Computed values

the study of a defect (r2SCAN, against HSE06's band edges) predicts that the $\mathrm{Li_{i}}$ defect in InAlN$_{2}$ in Pna2$_{1}$ has a formation energy of the defect with the Fermi level at mid-gap, under growth conditions that favour it of 0.55 eV and an energy to form the interstitial from its elemental reservoir at a mid-gap Fermi level of -0.39 eV.